First-principles data

r2SCAN+U+rVV10 run on CoSb2O3Cl2 in P-1 finished: cell volume per atom = 18.8 Å3/atom
DFT-r2SCAN run on Pd₂Cu₂Sb in R-3m, #166 finished: cell volume per atom = 15.0 Å3/atom
DFT-r2SCAN run on NbVNiIr in Pmmm finished: cell volume per atom = 13.9 Å3/atom
DFT-r2SCAN run on Cs₂PuO₂(OH)₂ in P-1, #2 finished: cell volume per atom = 17.8 Å3/atom